Crystal & Case & Theory & Remark & Fermi level above the 4H-SiC VBM at which charge states +1 and 0 have equal formation energy [eV] & Fermi level above the 4H-SiC VBM at which charge states 0 and -1 have equal formation energy [eV] \\
\hline
interstitial H near the interface of SiO2 on the polar faces of 4H-SiC (model 3) & 4.9 Å into the 4H-SiC from interface 1, the Si face, (0001), of 4H-SiC against SiO2, bonded to 1 C + 1 Si at charge +1, bonded to 3 Si at charge -1 & HISS & one site in one model; a metastable level in HSE06; the same calculation in HSE06 missed its lab check & 2.84 & 1.54 \\